DFT results

When ZrTiInN (P-3m1) is calculated with hybrid DFT (HSE06), the HSE06 bulk modulus is 147 GPa, the elastic shear modulus μ at the HSE06 level is 99 GPa and the Young's modulus E from the HSE06 hybrid functional is 243 GPa.